## PtSSe on ZrS2 with the Se plane at the interface (Se-Pt-S upward), AbC BcA stacking, sites labeled bottom to top, uppercase for anions and lowercase for cations, strained to the same lattice parameter
HSE06 on r²SCAN+rVV10 geometries results
remark: not checked against measurements
theoretical band gap: 1.1 eV

## SnS2-supported SnSSe layer (Se-Sn-S upward) in AbC AcB registry, sites labeled bottom to top, uppercase for anions and lowercase for cations, strained to the same lattice parameter
LDA results
remark: not checked against measurements
theoretical band gap: 0.6 eV

## monoclinic P21/c ZrO2, ε_xx = ε_yy = -1% referred to the polar phase's (011) plane, this phase's own lowest-energy orientation
r²SCAN+rVV10 results
remark: not checked against measurements
theoretical band gap: 4.4 eV

## m-phase HfO2 (P21/c) containing barium at 6.25% and tantalum at 12.5% of all cations, fully relaxed, single Hf26Ta4Ba2O64 SQS
HSE06 results
remark: not checked against measurements
theoretical band gap (counting any defect levels): 5.0 eV